With r2SCAN+SOC, we obtain for a Zn-for-Al substitution (Zn(Al)) in Al4Ir3Rh (I4/mmm) (site fraction 1/16) a density of states within about 0.4 eV of the Fermi level of 0.223 states/eV per atom. Calculations on GaSc2Se6Y3 (Cm) with DFT-PBEsol yield a longitudinal speed of sound in a polycrystal of 4.758 km/s, a transverse speed of sound in a polycrystal of 2.733 km/s and an elastic Debye temperature of 321.8 K. With r2SCAN+rVV10, we obtain for Cu substituting for Ru (next to 1 Hf and 7 Sc) in Sc2HfRu3 (P-3m1) (1 in 18) a substitution energy of 0.19 eV. With DFT-PBEsol, we obtain for AgCuSr (I-4m2) a volume of 23.8 Å³ per atom.